Simulation summary

Within HSE06 on r²SCAN geometries, a Zn atom (neighbours O at 1.93, 1.95, 2.02 and 2.05 Å; nearest metal In at 3.04 Å; 2.35 Å from the defect) at interstitial H (charge +1; as a hydroxyl; nearest metals Zn at 2.4 Å, Zn at 2.5 Å, Ga at 2.6 Å, In at 2.7 Å and In at 2.8 Å) in a-In–Ga–Zn–O with cation ratio In:Ga:Zn = 4:2:3 (remark: such values missed their lab check; a learned potential made the glass; the sign means little, as η is near 1) is found to have a zinc-67 quadrupolar coupling C_Q of 19.2 MHz and a quadrupole asymmetry parameter η of 0.97.
An O atom (bonded to 2 Ga and 1 Zn; 3.94 Å from the defect) at interstitial H (charge +1; as a hydroxyl; nearest metals Ga at 2.3 Å, Ga at 2.6 Å, In at 2.7 Å, Ga at 2.9 Å and Ga at 3.1 Å) in amorphous InGaZnO4 of low density (4.75 g/cm³) was studied in r2SCAN meta-GGA (remark: not checked against measurements; a learned potential made the glass; includes a lasting rearrangement of the glass; without the cell's charged background, about 0.2 eV higher per unit of positive charge; with the core hole its sign may differ), where its O 1s binding energy shift without final-state effects, relative to the O average in the defect-free film equals 0.34 eV and its initial-state contribution to the O 1s binding energy shift, referenced to the same atom with no defect present equals 0.21 eV.
Within r²SCAN+rVV10, the etch step (*Si)GeBr3 + HCl(g) → *SiH + GeBr3Cl(g) (HCl breaking the last Ge-Si back bond) on slab of Si(111) whose top-layer atoms are each capped with one H (A_cell = 1.15 nm²) is found to have a ZPE correction to the activation energy from the adsorbed state of -0.09 eV, a zero-point vibrational energy (ZPVE) contribution to the transition state energy relative to isolated reactants of -0.06 eV, a ZPE correction to the reactant adsorption energy of 0.03 eV and a zero-point contribution to ΔE_rxn from separated reactants to separated products of 0.05 eV.
An ordered monolayer of the carboxylic acid C7H5F9O2 (R-COOH → RCOO* + H*, R = 1H,1H,2H,2H-perfluorohexyl, H* on a surface anion) on pristine (111) face of Cu₂O (molecular coverage 2.15 nm⁻², 2 per periodic cell) was studied in BEEF-vdW on rev-vdW-DF2 geometries (remark: this kind of calculation missed its lab check; such changes were mostly too negative; a non-stoichiometric surface may be more stable; protons moved, so the layer isn't quite the equation's product; includes a rearrangement of the surface), where its surface-dipole contribution to the work function change on coating (vacuum-level step, no band bending) equals -0.36 eV.
the elementary step SiHI₂* + * → SiHI* + I* on C54-TiSi₂(111) with Si termination was studied in harmonic transition-state theory on rev-vdW-DF2 (remark: this method missed its lab check on barriers), where its log10 of the forward rate coefficient in s⁻¹ at 200 °C equals 11.6, its log10 of the forward rate coefficient in s⁻¹ at 300 °C equals 11.7, its log10 of the forward rate coefficient in s⁻¹ at 400 °C equals 11.8 and its log10 of the site-normalized backward rate constant in s⁻¹ at unit coverages, 300 °C equals 9.4.
The band of the Hf-N stretch of N bonded to two C and Hf (mixed with the torsion of CH3 bonded to C; one mode per cell) at the reacting site after the step Hf(NEtMe)4 → Hf(NEtMe)3* + NEtMe* on bare α-quartz SiO2(0001), closed by siloxane bridges (1.4 nm² per periodic cell) was studied in r²SCAN+rVV10 (remark: not checked against measurements; the product may have lower forms), where its infrared intensity I⊥ (per cell, field perpendicular to the surface plane) equals 5.6 km/mol.
the H₃PO₄-induced splitting of the Si–N bond in a water-solvated silicon nitride cluster (Si(NH₂)₂(OH)-NH₂) (1 M etchant, 3 more waters treated explicitly, associative channel) was studied in r²SCAN-D4/SMD//B3LYP-D4 (remark: this method missed its lab check; the change with temperature is unreliable; ωB97M-V's Si-N barriers are far below those from measured etch rates), where its log10(k_Eyring/s⁻¹) per bond at 80 °C with 1 mol/L etchant equals 6.5 and its log10(k_Eyring/s⁻¹) per bond at 160 °C with 1 mol/L etchant equals 7.9.
Within transition-state theory on r²SCAN+rVV10, the etch step *GaF3 + HF(g) → *GaF3-F + H (on 1 O) (HF splitting its H-F bond) on fluorinated β-Ga2O3(010), with 2.9 terminal F and 8.7 bridging F per nm² (A_cell = 1.37 nm²) (remark: not checked against measurements; the surface is metastable, as it has a lower form) is found to have a log10 of the forward rate per vacant site (s⁻¹) from the gas at a reactant partial pressure of 1 Torr and 600 °C of 4.2, a decadic logarithm of the barrier-crossing rate constant in s⁻¹ from the adsorbed state at 25 °C of -4.4, a decadic logarithm of the barrier-crossing rate constant in s⁻¹ from the adsorbed state at 250 °C of 3.1 and a decadic logarithm of the barrier-crossing rate constant in s⁻¹ from the adsorbed state at 600 °C of 7.2.
Within LAK on r²SCAN geometries, a Zn atom (bonded to 4 O at 1.93 to 2.04 Å) in amorphous InZnO_x (In/Zn = 1/1) (defect-free quenched configuration #3) (remark: such values missed their lab check; a learned potential made the glass) is found to have a zinc-67 quadrupolar coupling C_Q of -16.4 MHz.
Within r²SCAN molecular dynamics, one impact of a neutral 25 eV He atom on uncovered W(100) substrate (incident along the normal, on a line that passes 0.35 Å from W 1.5 Å below the top and 1.87 Å from W 3.1 Å below the top, slab at 0 K) (remark: not checked against measurements; one trajectory, not a mean) is found to have a number of slab bonds that remain broken of 0.00.
Within r2SCAN meta-GGA, an In atom (bonded to 5 O; 3.65 Å from the defect) at interstitial H (charge -1; as H on metal; nearest metals Zn at 1.6 Å, In at 2.3 Å, In at 2.6 Å, Ga at 3.4 Å and In at 3.6 Å) in a-In–Ga–Zn–O with cation ratio In:Ga:Zn = 2:2:1 (remark: such values missed their lab check, which had only other elements; a learned potential made the glass; usually not the lowest form at this charge) is found to have a ¹¹⁵In quadrupolar coupling constant C_Q of -157 MHz and a quadrupole asymmetry parameter η of 0.79.
Within transition-state theory on HSE06-D3(BJ)//r²SCAN+rVV10, tricarbonyl(cycloheptatriene)molybdenum adsorbed on a full inhibitor layer of (dimethylamino)trimethylsilane (bound by SiMe3(NMe2) + H* → SiC3H9* + C2H7N; 2.7 per nm²) on amorphous Al₂O₃ surface bearing 7.2 OH groups per nm² (at a gas pressure of 10 Pa, in a 1.11 nm² simulation cell) (remark: not checked against measurements; one patch of a glass that a learned potential made; the slab has a lower form; with estimated vibrations) is found to have a log₁₀ of the equilibrium fractional surface coverage of the undissociated molecule at 250 °C, reactions excluded of -6.5.
Within harmonic transition-state theory on rev-vdW-DF2, Hf(NH₃)Cl₂(ads) → Hf(NH₂)Cl₂(ads) + H(ads) on HfN(100) with mixed Hf/N termination (remark: this method missed its lab check on barriers; the program warned about an electronic state; the barrier may be too low, as DFT didn't follow the whole path) is found to have a log10 of the forward rate coefficient in s⁻¹ at 200 °C of 7.0, a log10 of the forward rate coefficient in s⁻¹ at 300 °C of 7.9, a log10 of the forward rate coefficient in s⁻¹ at 400 °C of 8.5 and a log10 of the site-normalized backward rate constant in s⁻¹ at unit coverages, 300 °C of -0.4.
Within r²SCAN+rVV10//rev-vdW-DF2, Al(N(CH3)2)2Cp adsorbed on Al/Ni-terminated NiAl(110) (remark: the same calculation in rev-vdW-DF2 missed its lab check on binding energies) is found to have a harmonic free energy of adsorption at 10 Pa and 200 °C of -0.99 eV, a harmonic free energy of adsorption at 10 Pa and 300 °C of -0.64 eV and a harmonic free energy of adsorption at 10 Pa and 400 °C of -0.31 eV.
a single S_Si defect 4.6 Å beneath the Si-terminated NiSi₂(111) surface was studied in rev-vdW-DF2, where its vertical position of S above the clean surface's outermost atoms equals -4.58 Å, its displacement Δr of S from its nominal lattice site equals 0.03 Å, its distance between S and the closest Ni atom equals 2.38 Å, its distance between S and the closest Si atom equals 2.78 Å, its QTAIM charge of S equals -0.52 e and its maximum host-atom displacement Δr_max equals 0.09 Å.
Within r²SCAN+rVV10, the removal of one surface atom as AlH3(g) on initially bare Al(100), after adsorbing 18.9 H per nm² (1.27 nm² cell) (remark: not checked against measurements; an upper bound) is found to have a lowest-energy removal cost among the sites examined, any ligands taken off the surface of 1.97 eV.
rutile TiO2 ((100) film clamped to the lattice of RhO2, space group Pnn2) was studied in r²SCAN+rVV10 (remark: not checked against measurements), where its strain energy relative to the unstrained cell equals 69.0 meV per formula unit, its average in-plane stress (tensile positive) equals 5.3 GPa, its strain applied to the film plane via the basal-plane lattice parameter (tension positive) equals -2.44 % and its in-plane strain εc imposed through lattice constant c (tensile > 0) equals 4.56 %.
Within r²SCAN+rVV10, a slab of Pca2_1 HfO₂(111) in contact on both sides with the (111) surface of short-circuited copper electrodes (6 cation planes thick, fcc Cu strained to fit the film, abrupt single-domain model, polarization counted from cubic fluorite, at the interface that the polarization points away from) (remark: not checked against measurements; the electrode is strained by up to 6.2%; an electrode reconstructed) is found to have an interfacial separation (outermost film cations to first electrode plane) of 3.05 Å, an electrode rumpling (first atomic layer) of 1.15 Å, an areal Bader charge density of the nearer half of the electrode of 1.28 e/nm², a mean O Bader charge (outermost O sites of the film) of -1.29 e and a Δz_max of the film's O beyond its outermost cations of 1.17 Å.
The reaction Si-C + H2O → Si-OH + H-C of one molecule with one Si-C bond in Si₄₆N₃₂C₂₆H₂₈ model of a-SiCN:H at 21 at% H (at one 1.92 Å bond picked for a low transition state, with the attacked Si bonded to 1 H, 1 N and 2 C, and the leaving C to 1 H and 3 Si at angles of 97°, 112° and 133° to the bond) was studied in rev-vdW-DF2 on r²SCAN+rVV10 geometries (remark: barely checked against measurements; the glass is a bond-switching model; other bonds change too; this glass's gap and easiest reactions may be those of defects; probably about 0.2 eV too low, to judge by coupled cluster on molecules), where its transition-state energy relative to the gas-phase molecule and pristine glass equals 0.27 eV and its energy barrier relative to the most stable pre-reaction complex at the bond equals 0.76 eV.
RuCp2 adsorbed on bare β-Mo2N(001) (molecular adsorbate, areal density 0.69 nm⁻²) was studied in r²SCAN+rVV10 (remark: partly dissociated, with a bond stretched by over 18%; the surface is metastable, as it has a lower form; a bond of the surface opens), where its shortest bond from adsorbate Ru to surface Mo equals 2.50 Å, its shortest bond from adsorbate C to surface Mo equals 2.27 Å, its shortest bond from adsorbate H to surface Mo equals 2.05 Å, its shortest bond from adsorbate Ru to surface N equals 2.05 Å, its maximum change in Ru–C bond length upon adsorption equals 1.779 Å and its maximum change in C–H bond length upon adsorption equals 0.064 Å.
Within r2SCAN meta-GGA, a Ga atom (neighbours O at 1.84, 1.86, 1.97 and 2.06 Å; H at 1.66 Å; nearest metal In at 3.20 Å; 1.66 Å from the defect) at an O vacancy holding one H (charge -1; as H on metal; the missing O was bonded to 1 In, 2 Ga and 1 Zn; nearest metals Ga at 1.8 Å, In at 2.0 Å, In at 2.2 Å, Zn at 2.5 Å and In at 3.2 Å) in a-In–Ga–Zn–O with cation ratio In:Ga:Zn = 1:2:1 (remark: not checked against measurements; a learned potential made the glass; the structure isn't a minimum in HSE06; metals trap two of the electrons, and in HSE06 such forms are almost never as stable as charge +1; without the cell's charged background, about 0.2 eV higher per unit of positive charge; with the core hole its sign may differ) is found to have a Ga 1s binding energy shift without final-state effects, relative to the Ga average in the defect-free film of -0.12 eV and an initial-state contribution to the Ga 1s binding energy shift, referenced to the same atom with no defect present of -0.24 eV.
A surface Mo atom (bonded to 10 Mo, and to Al of the adsorbate; 0.1 Å below the adsorbate-free surface's top heavy atom; one of 2 alike) beside the adsorbed product of the step AlMe3 → AlMe2* + Me* on adsorbate-free Mo (110) facet (adsorption density 0.89 nm⁻²) was studied in PBEsol ΔSCF on r²SCAN+rVV10 geometries (remark: its lab check passed, but had no case like this; the product may have lower forms), where its Mo 3d5/2 core-electron binding energy (CEBE) from EF on a scale anchored to one measured line equals 227.50 eV and its Mo 3d5/2 binding energy shift relative to the substrate peak equals -0.40 eV.
Within PBE0-D3(BJ)//ωB97X-D3(BJ), the gas-phase DEA channel SiH₃(NH₂) + e⁻ → SiH₃ + NH₂⁻ (remark: not checked against measurements) is found to have an Eth (thermochemical, 0 K) of 3.63 eV.
Within DD-RSH-CAM, an antimony substitutional on silicon in HfSiO₄ (space group I4₁/amd) (remark: this charge state isn't settled) is found to have a shortest Sb–O separation, defect charge -3 of 2.00 Å and a magnitude of the Sb displacement from its lattice site for defect charge -3 of 0.88 Å.
The band of the in-plane vibration of H bonded to three Ru (the lower in wavenumber of 2 such; one mode per cell) at the reacting site before the step Et* + H* → C2H6 (earlier: C2H6 dissociates at a bond to H) on bare Ru(0001) (1.0 nm² cell) was studied in r²SCAN+rVV10 (remark: such values missed their lab check in r2SCAN+rVV10), where its wave number (harmonic) equals 799 cm⁻¹ and its harmonic wavenumber after deuteration (H → D) equals 566 cm⁻¹.
Within r²SCAN+rVV10, one Mg atom on free-standing graphene with a divacancy (remark: this method missed its lab check) is found to have a depth of the deepest binding site below the free-atom energy (positive if bound) of 1.98 eV, an energy of the transition state for crossing the sheet, with the free atom as zero of -1.07 eV, an energy of the Mg atom at its global minimum site, bulk Mg as reference of -0.17 eV, an E_f of the penetration transition state (μ_Mg = bulk Mg) of 0.74 eV, an energy relative to an adatom on the pristine sheet at its deepest site of -1.84 eV and an energy difference between the penetration transition state and an adatom on the pristine sheet, positive if the transition state is higher of -0.93 eV.
Within r²SCAN with semicore states, an O atom (bonded to 3 In and 1 Zn at 2.10 to 2.26 Å) in amorphous In-Ga-Zn oxide (In:Ga:Zn = 4:1:1) (defect-free, quenched sample 3) (remark: such values missed their lab check; a learned potential made the glass) is found to have a ¹⁷O quadrupole coupling constant (C_Q) of 2.41 MHz.
Within LAK on r²SCAN geometries, a Zn atom (neighbours O at 1.96, 2.01, 2.16 and 2.20 Å; H at 1.73 Å; nearest metal Ga at 3.09 Å; 1.73 Å from the defect) at an O vacancy holding one H (charge 0; as H on metal; the missing O was bonded to 1 Ga and 2 Zn; nearest metals Ga at 1.7 Å, Zn at 1.8 Å, Zn at 2.2 Å, Zn at 2.6 Å and Ga at 3.2 Å) in a-In–Ga–Zn–O with cation ratio In:Ga:Zn = 1:3:6 (remark: not checked against measurements; a learned potential made the glass; the isotropic part lacks core polarization; this form is never the stable one in HSE06) is found to have an isotropic ⁶⁷Zn hyperfine coupling constant of 36.3 MHz, a ⁶⁷Zn hyperfine principal value (smallest in magnitude) of 31.2 MHz, a ⁶⁷Zn hyperfine coupling Ayy (intermediate-magnitude principal value) of 32.7 MHz and a largest-magnitude principal value of the ⁶⁷Zn hyperfine tensor of 44.9 MHz.
gaseous ZrH3(SH) (name: trihydrido(sulfanyl)zirconium) was studied in ωB97M-V//ωB97X-D3(BJ), where its ΔE_relax (cation, neutral geometry → rearranged cation geometry) equals -2.40 eV and its energy of the optimised anion relative to the vertically formed anion equals -0.35 eV.
A Zn atom (neighbours O at 1.92, 1.95 and 1.96 Å; nearest metal Ga at 2.70 Å; 1.92 Å from the defect) at an O vacancy (charge +1; the missing O was bonded to 1 In and 2 Zn; nearest metals Zn at 1.8 Å, In at 1.9 Å, Zn at 1.9 Å, Zn at 2.9 Å and In at 3.0 Å) in a-In–Ga–Zn–O with cation ratio In:Ga:Zn = 1:1:4 was studied in r2SCAN meta-GGA (remark: a learned potential made the glass; this form is never the stable one in HSE06), where its s-channel spin population in the atom's projector augmented-wave sphere equals 0.009 electrons, its spin-up minus spin-down p occupancy of the atom's PAW sphere equals 0.025 electrons and its d-orbital spin population in the atom's PAW sphere equals 0.018 electrons.
Within r²SCAN+rVV10, orthorhombic Pca2₁ Hf₀.₅Zr₀.₅O₂ ((011) thin film under -2% biaxial strain, one quasirandom Hf₁₆Zr₁₆O₆₄ supercell) (remark: not checked against measurements) is found to have a lattice parameter a of 5.145 Å, a unit-cell edge b of 5.047 Å and a c-axis length of 5.054 Å.
Within r²SCAN+rVV10, a chromium substitutional on tin in romarchite (SnO) is found to have a shortest Cr–O separation, defect charge 0 of 1.98 Å and a magnitude of the Cr displacement from its lattice site for defect charge 0 of 0.71 Å.